1. Mn4Co2GeSi in P-4m2, no. 115: DFT (r2SCAN) local magnetic moment on Co 0.80 μ_B
2. PtGeO4 in C2/m: r2SCAN+rVV10 modulus of rigidity (G) 58.7 GPa, Young's modulus E 144 GPa, Poisson's ratio ν 0.23, ρ_calc 8.21 g cm⁻³, B 44.5 GPa, elastic anisotropy (universal index) 12
3. Li2Pd3Ge in P-3m1, no. 164: DFT (r2SCAN) volume per atom 13.4 Å^3/atom
4. C14H15IO4S in P-1, no. 2: r2SCAN+rVV10 number of 3p electrons per sulfur atom in filled states 2.8, centre of gravity of the occupied S 3p states with respect to the top of the valence band -4.85 eV, number of 5p electrons per iodine atom in filled states 4.9, centre of gravity of the occupied I 5p states with respect to the top of the valence band -1.54 eV
5. C4H6MnN6O3 in P21/c: r2SCAN+rVV10 shifted to the HSE06 gap energy at which direct absorption first reaches 1 per micrometre 5.23 eV, computed onset–gap separation (E_onset − E_gap) 0.37 eV, energy at which direct absorption first reaches 10 per micrometre 5.45 eV, α at 589 nm (direct transitions only) 0.00 per μm, ideal solar cell efficiency η (thickness L = 0.5 μm, direct absorption) 0.0 %
6. Cs4Na2BiSb in P-6m2, no. 187: r2SCAN+rVV10 ab-plane hole mass 3.2 m_0, hole effective mass along [001] 3.8 m_0
7. BiMo2S2 in P2_1/m, no. 11: DFT (r2SCAN) number of 3p electrons per sulfur atom in filled states 4.3, occupied S 3p band centre relative to E_F -4.75 eV
8. TiCuIn2 in P4/mmm, no. 123: DFT (r2SCAN) mean Bader charge on titanium atoms 1.14 e, mean Bader charge on copper atoms -0.46 e, mean Bader charge on indium atoms -0.34 e